Calculated properties

formula  system  theory  remark  mean ICOHP of the intact back bonds to N before the modification (surface Si bonded to 1 H of the added atoms) [eV]  mean ICOHP of the intact back bonds to N after the modification (surface Si bonded to 1 H of the added atoms) [eV]
rearranged bare β-Si3N4(0001) after hydrogen adsorption to a coverage of 18.7 nm⁻²  simulation cell with a 1.50 nm² cross-section parallel to the surface  r²SCAN+rVV10  a rebuilt layer, which a real surface needn't reach; from a provisional projection  -8.69  -7.97